DFT results

ordered Sn0.25Si0.25Ge0.5 (P3m1, #156), neutral Li at an interstitial site, 36-atom simulation cell, with respect to the elemental phases; PBEsol; E_form -0.3 eV
AlB3N4 (Amm2); PBEsol; unit cell dimension a 2.685 Å; lattice parameter b 5.414 Å; c-axis length 7.725 Å; volumetric mass density 3.414 g/cm3; mean nearest-neighbor separation 1.600 Å; average distance from B to its 4 nearest neighbors 1.622 Å
TiNbO4 (titanium niobium oxide) (Pmma, #51); r2SCAN; average DOS within approximately ±0.4 eV of the Fermi level 0.587 states/eV per atom
polar orthorhombic HfO2 (Pca21, #29), (100)-oriented surface, 7.8 Å thick; SCAN (remark: doubtful: it includes the strain energy of another functional's geometry); surface energy γ 1.5 J/m^2
LaPtGe (lanthanum platinum germanide) (I41md, #109); r2SCAN (remark: doubtful: it includes the strain energy of another functional's geometry); heat of formation -1.2 eV/atom
fcc Cu, (111)-oriented surface, 10.3 Å thick; PBEsol; average DOS within approximately ±0.2 eV of the Fermi level 0.317 states/eV per atom
TlGaTe2 (I4/mcm); PBEsol; modulus of rigidity (Hill average) 16.77 GPa; E_Hill 42.26 GPa; C11 43.39 GPa; C12 19.39 GPa; C13 18.09 GPa; C33 71.08 GPa
InSb (indium antimonide) (Imm2, #44), (100)-oriented surface, 16.8 Å thick; PBEsol; surface energy γ 0.4 J/m^2
Na3K2F5 (R-3m), neutral F vacancy (site 2 of 3), 30-atom cell; PBEsol; avg. 1NN radial relaxation around the defect (+ outward, − inward) 0.103 Å; maximum host-atom displacement 0.120 Å
Ga5AlN6 (gallium aluminum nitride) (P3m1, #156), Ga-site Cd (site 5 of 5), substitution level 1/20; PBE; energy of substitution 3.8 eV
TaTiSi2 (Cmmm); PET-OMat-S (machine-learned potential); cell volume per atom 15 A^3/atom
C15 YIr2 (Fd-3m), Cu substituting for Ir, 1 in 16; PBEsol; average DOS within approximately ±0.4 eV of the Fermi level 0.688 states/eV per atom